ωB97X-D3(BJ) run on gaseous Al(PH2)Cl2 finished: dipole moment = 1.36 D
HSE run on wurtzite aluminum nitride, point defect Ru_Al, charge -2, spin 3/2, about C3v symmetry, nucleus: Ru with 4 N at 2.16 to 2.21 Å, part of the defect and with the most spin (remark: transition-metal guests' couplings missed their lab check; the orbital term is left out, and may be large) finished: principal ¹⁰¹Ru hyperfine value (smallest in size) = 43.9 MHz, principal ¹⁰¹Ru hyperfine value (middle in size) = 52.5 MHz, principal ¹⁰¹Ru hyperfine value (largest in size) = 52.5 MHz, core-polarization part of the isotropic ¹⁰¹Ru hyperfine coupling = 16.5 MHz